{"compound": "amorphous Ga-Zn-O with Ga:Zn = 1:5", "system": "O atom (bonded to 1 Ga and 3 Zn; 2.96 Å from the defect) at an O vacancy with one H 2.1 Å away (charge -1; as H on metal; the missing O was bonded to 1 Ga and 2 Zn; the metals nearest to the vacant site are Ga at 1.4 Å, Zn at 1.7 Å, Zn at 1.7 Å, Zn at 2.9 Å and Ga at 3.2 Å)", "method": "DFT-r2SCAN", "remark": "not checked against measurements; a learned potential made the glass; metals trap two of the electrons, and in HSE06 such forms are almost never as stable as charge +1; without the cell's charged background, about 0.2 eV higher per unit of positive charge; with the core hole its sign may differ", "O 1s binding energy shift without final-state effects, relative to the O average in the defect-free film [eV]": 0.20, "initial-state O 1s core-level binding energy shift relative to the same atom in the defect-free structure [eV]": -0.12}
{"compound": "amorphous In-Ga-O with In:Ga = 1:5", "system": "O atom (bonded to 3 Ga; 2.15 Å from the defect) at an O vacancy (charge +2; the missing O was bonded to 1 In and 2 Ga; nearest metals Ga at 2.4 Å, Ga at 2.6 Å, In at 2.6 Å, In at 3.0 Å and Ga at 3.1 Å)", "method": "DFT-r2SCAN", "remark": "not checked against measurements; a learned potential made the glass; includes a lasting rearrangement of the glass; without the cell's charged background, about 0.2 eV higher per unit of positive charge; with the core hole its sign may differ", "O 1s binding energy shift without final-state effects, relative to the O average in the defect-free film [eV]": 0.76, "initial-state O 1s core-level binding energy shift relative to the same atom in the defect-free structure [eV]": 0.59}
{"compound": "amorphous Ga2O3 (a-Ga2O3)", "system": "O atom (bonded to 3 Ga; 3.84 Å from the defect) at an O vacancy holding one H (charge +1; as H on metal; the missing O was bonded to 3 Ga; nearest metals Ga at 1.7 Å, Ga at 1.9 Å, Ga at 2.3 Å, Ga at 3.0 Å and Ga at 3.7 Å)", "method": "DFT-r2SCAN", "remark": "not checked against measurements; a learned potential made the glass; without the cell's charged background, about 0.2 eV higher per unit of positive charge; with the core hole its sign may differ", "O 1s binding energy shift without final-state effects, relative to the O average in the defect-free film [eV]": 0.28, "initial-state O 1s core-level binding energy shift relative to the same atom in the defect-free structure [eV]": 0.15}
{"compound": "amorphous In-Ga oxide (In:Ga = 1:2)", "system": "O atom (of a hydroxyl; neighbours Ga at 1.93 Å (which has 4 O), In at 2.28 Å (7 O); H at 1.003 Å; 1.0 Å from the defect) at interstitial H (charge -1; as a hydroxyl; nearest metals Ga at 2.4 Å, In at 2.6 Å, Ga at 2.7 Å, Ga at 2.8 Å and Ga at 3.1 Å)", "method": "DFT-r2SCAN", "remark": "not checked against measurements; a learned potential made the glass; metals trap two of the electrons, and in HSE06 such forms are almost never as stable as charge +1; includes a lasting rearrangement of the glass; without the cell's charged background, about 0.2 eV higher per unit of positive charge; with the core hole its sign may differ", "O 1s binding energy shift without final-state effects, relative to the O average in the defect-free film [eV]": 0.48, "initial-state O 1s core-level binding energy shift relative to the same atom in the defect-free structure [eV]": 0.63}
{"compound": "amorphous In-Zn oxide (In:Zn = 1:3)", "system": "O atom (bonded to 1 In and 3 Zn; 3.34 Å from the defect) at an O vacancy with one H 2.1 Å away (charge -1; as H on metal; the missing O was bonded to 2 In and 2 Zn; the metals nearest to the vacant site are Zn at 1.7 Å, In at 2.0 Å, Zn at 2.3 Å, In at 2.6 Å and Zn at 2.6 Å)", "method": "DFT-r2SCAN", "remark": "not checked against measurements; a learned potential made the glass; it may ionize in a larger cell; metals trap two of the electrons, and in HSE06 such forms are almost never as stable as charge +1; without the cell's charged background, about 0.2 eV higher per unit of positive charge; with the core hole its sign may differ", "O 1s binding energy shift without final-state effects, relative to the O average in the defect-free film [eV]": -0.22, "initial-state O 1s core-level binding energy shift relative to the same atom in the defect-free structure [eV]": -0.14}
{"compound": "amorphous mixed oxide of indium, gallium and zinc in the atomic proportions 1:3:6", "system": "O atom (bonded to 1 Ga and 2 Zn; 2.69 Å from the defect) at an O vacancy with one H 4.0 Å away (charge -1; as H on metal; the missing O was bonded to 2 Ga and 2 Zn; the metals nearest to the vacant site are Ga at 1.3 Å, Zn at 1.8 Å, Zn at 2.0 Å, Zn at 3.1 Å and Ga at 3.6 Å)", "method": "DFT-r2SCAN", "remark": "not checked against measurements; a learned potential made the glass; metals trap two of the electrons, and in HSE06 such forms are almost never as stable as charge +1; includes a lasting rearrangement of the glass; without the cell's charged background, about 0.2 eV higher per unit of positive charge; with the core hole its sign may differ", "O 1s binding energy shift without final-state effects, relative to the O average in the defect-free film [eV]": -0.47, "initial-state O 1s core-level binding energy shift relative to the same atom in the defect-free structure [eV]": 0.01}
{"compound": "amorphous InGaZnO4 of low density (5.53 g/cm³)", "system": "O atom (bonded to 1 In, 1 Ga and 1 Zn; 2.83 Å from the defect) (the higher in shift of 2 such) at an O vacancy holding two H (charge 0; as two H on metals; the missing O was bonded to 3 In and 1 Ga; nearest metals Ga at 1.9 Å, In at 2.3 Å, In at 2.4 Å, In at 2.8 Å and Zn at 3.3 Å)", "method": "DFT-r2SCAN", "remark": "not checked against measurements; a learned potential made the glass; includes a lasting rearrangement of the glass; with the core hole its sign may differ", "O 1s binding energy shift without final-state effects, relative to the O average in the defect-free film [eV]": 0.18, "initial-state O 1s core-level binding energy shift relative to the same atom in the defect-free structure [eV]": -0.01}
{"compound": "amorphous mixed oxide of indium, gallium and zinc in the atomic proportions 2:1:2", "system": "O atom (bonded to 2 In and 1 Zn; 3.31 Å from the defect) at interstitial H (charge +1; as a hydroxyl; nearest metals In at 2.5 Å, In at 2.5 Å, In at 2.7 Å, Zn at 3.0 Å and In at 3.3 Å)", "method": "DFT-r2SCAN", "remark": "not checked against measurements; a learned potential made the glass; without the cell's charged background, about 0.2 eV higher per unit of positive charge; with the core hole its sign may differ", "O 1s binding energy shift without final-state effects, relative to the O average in the defect-free film [eV]": -0.57, "initial-state O 1s core-level binding energy shift relative to the same atom in the defect-free structure [eV]": 0.10}
{"compound": "amorphous In-Zn-O with In:Zn = 2:1", "system": "O atom (bonded to 1 In and 3 Zn; 3.79 Å from the defect) at two interstitial H from a split H2 (charge 0; as one H on metal and a hydroxyl; the metals nearest to either H are Zn at 1.8 Å, In at 2.0 Å, Zn at 2.5 Å, In at 2.6 Å and In at 2.6 Å)", "method": "DFT-r2SCAN", "remark": "not checked against measurements; a learned potential made the glass; with the core hole its sign may differ", "O 1s binding energy shift without final-state effects, relative to the O average in the defect-free film [eV]": 0.30, "initial-state O 1s core-level binding energy shift relative to the same atom in the defect-free structure [eV]": 0.08}
{"compound": "amorphous Ga-Zn oxide (Ga:Zn = 5:1)", "system": "O atom (bonded to 2 Ga; to 3 Ga without the defect; 3.03 Å from the defect) at interstitial H (charge +1; as a hydroxyl; nearest metals Ga at 2.4 Å, Ga at 2.5 Å, Ga at 2.9 Å, Ga at 3.0 Å and Ga at 3.0 Å)", "method": "DFT-r2SCAN", "remark": "not checked against measurements; a learned potential made the glass; without the cell's charged background, about 0.2 eV higher per unit of positive charge; with the core hole its sign may differ", "O 1s binding energy shift without final-state effects, relative to the O average in the defect-free film [eV]": -0.83, "initial-state O 1s core-level binding energy shift relative to the same atom in the defect-free structure [eV]": -0.78}
{"compound": "amorphous mixed oxide of indium, gallium and zinc in the atomic proportions 1:3:2", "system": "O atom (neighbours Ga at 1.78 Å (which has 3 O), Zn at 2.01 Å (5 O), In at 2.12 Å (5 O); 2.69 Å from the defect) at an O vacancy holding one H (charge +1; as H on metal; the missing O was bonded to 2 Ga and 1 Zn; nearest metals Ga at 1.8 Å, Ga at 1.9 Å, Zn at 2.2 Å, Ga at 2.9 Å and Zn at 3.4 Å)", "method": "DFT-r2SCAN", "remark": "not checked against measurements; a learned potential made the glass; without the cell's charged background, about 0.2 eV higher per unit of positive charge; with the core hole its sign may differ", "O 1s binding energy shift without final-state effects, relative to the O average in the defect-free film [eV]": 0.14, "initial-state O 1s core-level binding energy shift relative to the same atom in the defect-free structure [eV]": -0.59}
{"compound": "amorphous Ga-Zn oxide (Ga:Zn = 2:1)", "system": "O atom (bonded to 1 Ga and 3 Zn; 3.39 Å from the defect) at an O vacancy (charge +2; the missing O was bonded to 2 Ga and 2 Zn; nearest metals Ga at 2.1 Å, Ga at 2.3 Å, Zn at 2.4 Å, Zn at 2.7 Å and Ga at 3.6 Å)", "method": "DFT-r2SCAN", "remark": "not checked against measurements; a learned potential made the glass; without the cell's charged background, about 0.2 eV higher per unit of positive charge; with the core hole its sign may differ", "O 1s binding energy shift without final-state effects, relative to the O average in the defect-free film [eV]": 0.33, "initial-state O 1s core-level binding energy shift relative to the same atom in the defect-free structure [eV]": 0.20}
{"compound": "amorphous In2O3 (a-In2O3)", "system": "O atom (bonded to 3 In; to 4 In without the defect; 3.04 Å from the defect) at interstitial H (charge -1; as a hydroxyl; nearest metals In at 2.6 Å, In at 2.7 Å, In at 2.7 Å, In at 2.7 Å and In at 2.9 Å)", "method": "DFT-r2SCAN", "remark": "not checked against measurements; a learned potential made the glass; it may ionize in a larger cell; metals trap two of the electrons, and in HSE06 such forms are almost never as stable as charge +1; without the cell's charged background, about 0.2 eV higher per unit of positive charge; with the core hole its sign may differ", "O 1s binding energy shift without final-state effects, relative to the O average in the defect-free film [eV]": -0.68, "initial-state O 1s core-level binding energy shift relative to the same atom in the defect-free structure [eV]": -0.27}
{"compound": "amorphous In-Ga-Zn oxide (In:Ga:Zn = 2:1:3)", "system": "O atom (bonded to 3 In and 1 Zn; 2.86 Å from the defect) at an O vacancy (charge +2; the missing O was bonded to 3 In and 1 Ga; nearest metals In at 2.2 Å, In at 2.3 Å, In at 2.5 Å, Ga at 2.6 Å and Ga at 3.1 Å)", "method": "DFT-r2SCAN", "remark": "not checked against measurements; a learned potential made the glass; without the cell's charged background, about 0.2 eV higher per unit of positive charge; with the core hole its sign may differ", "O 1s binding energy shift without final-state effects, relative to the O average in the defect-free film [eV]": 0.20, "initial-state O 1s core-level binding energy shift relative to the same atom in the defect-free structure [eV]": 0.14}
{"compound": "amorphous mixed oxide of indium, gallium and zinc in the atomic proportions 10:1:1", "system": "O atom (bonded to 4 In; 3.60 Å from the defect) at an O vacancy (charge 0; the missing O was bonded to 4 In; nearest metals In at 1.5 Å, In at 1.9 Å, In at 2.4 Å, In at 2.6 Å and In at 3.7 Å)", "method": "DFT-r2SCAN", "remark": "not checked against measurements; a learned potential made the glass; includes a lasting rearrangement of the glass; with the core hole its sign may differ", "O 1s binding energy shift without final-state effects, relative to the O average in the defect-free film [eV]": 0.19, "initial-state O 1s core-level binding energy shift relative to the same atom in the defect-free structure [eV]": 0.08}
{"compound": "amorphous In-Zn-O with In:Zn = 1:1", "system": "O atom (neighbours Zn at 1.92 Å (which has 4 O), In at 2.16 Å (6 O), In at 2.26 Å (5 O), In at 2.28 Å (6 O)), defect-free, quenched sample 7", "method": "DFT-r2SCAN", "remark": "not checked against measurements; a learned potential made the glass", "O 1s binding energy shift without final-state effects, relative to the O average in the defect-free film [eV]": -0.09}
{"compound": "amorphous Ga-Zn-O with Ga:Zn = 1:2", "system": "O vacancy holding one H (charge +1)", "method": "DFT-r2SCAN", "remark": "not checked against measurements; a learned potential made the glass; without the cell's charged background, about 0.2 eV higher per unit of positive charge; with the core hole its sign may differ; some sites include a lasting rearrangement of the glass", "mean of 21 per-site averages of the initial-state O 1s XPS binding energy shift for oxygen within 4 Å of the defect, with respect to the same atoms in its absence [eV]": 0.08, "ΔBE(O 1s) (initial state, with defect minus without for the same atoms, mean over O at r ≤ 4 Å from the defect, min over 21 sites) [eV]": -0.22, "initial-state O 1s BE shift (avg. over O within 4 Å of the defect vs. same atoms without it, max. of 21 sites) [eV]": 0.25}
{"compound": "amorphous In-Ga oxide (In:Ga = 2:1)", "system": "O atom (bonded to 2 In and 1 Ga; to 3 In and 1 Ga without the defect; 2.74 Å from the defect) at an O vacancy holding two H (charge +2; as one H on metal and a hydroxyl; the missing O was bonded to 1 In and 2 Ga; nearest metals Ga at 2.0 Å, Ga at 2.1 Å, In at 2.4 Å, In at 3.0 Å and Ga at 3.7 Å)", "method": "DFT-r2SCAN", "remark": "not checked against measurements; a learned potential made the glass; without the cell's charged background, about 0.2 eV higher per unit of positive charge; with the core hole its sign may differ", "O 1s binding energy shift without final-state effects, relative to the O average in the defect-free film [eV]": 0.26, "initial-state O 1s core-level binding energy shift relative to the same atom in the defect-free structure [eV]": -0.35}
{"compound": "amorphous In-Ga-Zn oxide (In:Ga:Zn = 2:3:1)", "system": "O atom (bonded to 2 In and 2 Ga; to 1 In and 2 Ga without the defect; 3.60 Å from the defect) at interstitial H (charge +1; as a hydroxyl; nearest metals Ga at 2.5 Å, Ga at 2.6 Å, Ga at 2.6 Å, Zn at 2.7 Å and In at 2.8 Å)", "method": "DFT-r2SCAN", "remark": "not checked against measurements; a learned potential made the glass; without the cell's charged background, about 0.2 eV higher per unit of positive charge; with the core hole its sign may differ", "O 1s binding energy shift without final-state effects, relative to the O average in the defect-free film [eV]": 0.34, "initial-state O 1s core-level binding energy shift relative to the same atom in the defect-free structure [eV]": 0.40}
{"compound": "amorphous mixed oxide of indium, gallium and zinc in the atomic proportions 1:2:1", "system": "O atom (bonded to 1 In, 2 Ga and 1 Zn; 3.88 Å from the defect) at an O vacancy with one H 2.4 Å away (charge -1; as H on metal; the missing O was bonded to 3 Ga; the metals nearest to the vacant site are Ga at 1.4 Å, Zn at 2.0 Å, Ga at 2.3 Å, Zn at 3.0 Å and Ga at 3.2 Å)", "method": "DFT-r2SCAN", "remark": "not checked against measurements; a learned potential made the glass; metals trap two of the electrons, and in HSE06 such forms are almost never as stable as charge +1; without the cell's charged background, about 0.2 eV higher per unit of positive charge; with the core hole its sign may differ", "O 1s binding energy shift without final-state effects, relative to the O average in the defect-free film [eV]": 0.06, "initial-state O 1s core-level binding energy shift relative to the same atom in the defect-free structure [eV]": -0.06}
{"compound": "amorphous mixed oxide of indium, gallium and zinc in the atomic proportions 4:1:1", "system": "O atom (bonded to 2 In and 1 Ga; 2.87 Å from the defect) at interstitial H (charge +1; as a hydroxyl; nearest metals In at 2.5 Å, In at 2.5 Å, In at 2.8 Å, In at 3.0 Å and In at 3.3 Å)", "method": "DFT-r2SCAN", "remark": "not checked against measurements; a learned potential made the glass; without the cell's charged background, about 0.2 eV higher per unit of positive charge; with the core hole its sign may differ", "O 1s binding energy shift without final-state effects, relative to the O average in the defect-free film [eV]": 0.12, "initial-state O 1s core-level binding energy shift relative to the same atom in the defect-free structure [eV]": 0.03}
{"compound": "amorphous In-Zn-O with In:Zn = 1:2", "system": "O atom (bonded to 1 In and 3 Zn; 2.79 Å from the defect) at an O vacancy holding two H (charge 0; as two H on metals; the missing O was bonded to 2 In and 1 Zn; nearest metals Zn at 1.8 Å, In at 1.9 Å, In at 2.4 Å, In at 3.1 Å and Zn at 3.6 Å)", "method": "DFT-r2SCAN", "remark": "not checked against measurements; a learned potential made the glass; with the core hole its sign may differ", "O 1s binding energy shift without final-state effects, relative to the O average in the defect-free film [eV]": -0.50, "initial-state O 1s core-level binding energy shift relative to the same atom in the defect-free structure [eV]": 0.01}
{"compound": "amorphous In-Zn-O with In:Zn = 5:1", "system": "O atom (bonded to 4 In; 3.54 Å from the defect) at an O vacancy (charge +2; the missing O was bonded to 4 In; nearest metals In at 2.4 Å, In at 2.4 Å, In at 2.6 Å, In at 2.7 Å and In at 3.6 Å)", "method": "DFT-r2SCAN", "remark": "not checked against measurements; a learned potential made the glass; without the cell's charged background, about 0.2 eV higher per unit of positive charge; with the core hole its sign may differ", "O 1s binding energy shift without final-state effects, relative to the O average in the defect-free film [eV]": 0.15, "initial-state O 1s core-level binding energy shift relative to the same atom in the defect-free structure [eV]": 0.06}
{"compound": "amorphous In-Ga-O with In:Ga = 3:1", "system": "O atom (bonded to 4 In; 3.62 Å from the defect) at interstitial H (charge -1; as a hydroxyl; nearest metals In at 2.6 Å, In at 2.6 Å, In at 2.7 Å, In at 2.7 Å and In at 3.1 Å)", "method": "DFT-r2SCAN", "remark": "not checked against measurements; a learned potential made the glass; metals trap two of the electrons, and in HSE06 such forms are almost never as stable as charge +1; includes a lasting rearrangement of the glass; without the cell's charged background, about 0.2 eV higher per unit of positive charge; with the core hole its sign may differ", "O 1s binding energy shift without final-state effects, relative to the O average in the defect-free film [eV]": -0.19, "initial-state O 1s core-level binding energy shift relative to the same atom in the defect-free structure [eV]": -0.32}
{"compound": "amorphous Ga-Zn-O with Ga:Zn = 1:1", "system": "O atom (bonded to 1 Ga and 2 Zn; 3.85 Å from the defect) at an O vacancy (charge 0; the missing O was bonded to 2 Ga and 1 Zn; nearest metals Ga at 1.4 Å, Zn at 1.9 Å, Ga at 2.0 Å, Ga at 3.3 Å and Ga at 3.4 Å)", "method": "DFT-r2SCAN", "remark": "not checked against measurements; a learned potential made the glass; with the core hole its sign may differ", "O 1s binding energy shift without final-state effects, relative to the O average in the defect-free film [eV]": -0.54, "initial-state O 1s core-level binding energy shift relative to the same atom in the defect-free structure [eV]": -0.04}
{"compound": "amorphous In-Ga-Zn oxide (In:Ga:Zn = 3:2:1)", "system": "O atom (bonded to 2 In, 1 Ga and 1 Zn; 2.99 Å from the defect) at an O vacancy holding one H (charge +1; as H on metal; the missing O was bonded to 1 In, 1 Ga and 1 Zn; nearest metals Ga at 1.8 Å, In at 2.1 Å, Zn at 2.3 Å, Ga at 3.1 Å and In at 3.7 Å)", "method": "DFT-r2SCAN", "remark": "not checked against measurements; a learned potential made the glass; without the cell's charged background, about 0.2 eV higher per unit of positive charge; with the core hole its sign may differ", "O 1s binding energy shift without final-state effects, relative to the O average in the defect-free film [eV]": 0.20, "initial-state O 1s core-level binding energy shift relative to the same atom in the defect-free structure [eV]": 0.18}
{"compound": "amorphous mixed oxide of indium, gallium and zinc in the atomic proportions 1:4:1", "system": "O atom (bonded to 3 Ga; 3.80 Å from the defect) at an O vacancy (charge 0; the missing O was bonded to 2 Ga; nearest metals Ga at 1.7 Å, Ga at 1.7 Å, Zn at 2.7 Å, Ga at 2.9 Å and Zn at 3.1 Å)", "method": "DFT-r2SCAN", "remark": "not checked against measurements; a learned potential made the glass; with the core hole its sign may differ", "O 1s binding energy shift without final-state effects, relative to the O average in the defect-free film [eV]": 0.24, "initial-state O 1s core-level binding energy shift relative to the same atom in the defect-free structure [eV]": 0.23}
{"compound": "amorphous mixed oxide of indium, gallium and zinc in the atomic proportions 3:1:2", "system": "O atom (bonded to 1 In and 3 Zn; 3.38 Å from the defect) at an O vacancy (charge +2; the missing O was bonded to 2 In and 1 Zn; nearest metals Zn at 2.2 Å, In at 2.6 Å, In at 2.6 Å, Zn at 2.9 Å and In at 3.1 Å)", "method": "DFT-r2SCAN", "remark": "not checked against measurements; a learned potential made the glass; without the cell's charged background, about 0.2 eV higher per unit of positive charge; with the core hole its sign may differ", "O 1s binding energy shift without final-state effects, relative to the O average in the defect-free film [eV]": -0.13, "initial-state O 1s core-level binding energy shift relative to the same atom in the defect-free structure [eV]": 0.39}
{"compound": "amorphous mixed oxide of indium, gallium and zinc in the atomic proportions 3:1:1", "system": "O atom (bonded to 1 In, 2 Ga and 1 Zn; 2.80 Å from the defect) at an O vacancy (charge 0; the missing O was bonded to 2 In, 1 Ga and 1 Zn; nearest metals Ga at 1.4 Å, In at 2.0 Å, In at 2.2 Å, Zn at 2.6 Å and Ga at 3.2 Å)", "method": "DFT-r2SCAN", "remark": "not checked against measurements; a learned potential made the glass; it may ionize in a larger cell; with the core hole its sign may differ", "O 1s binding energy shift without final-state effects, relative to the O average in the defect-free film [eV]": 0.11, "initial-state O 1s core-level binding energy shift relative to the same atom in the defect-free structure [eV]": -0.11}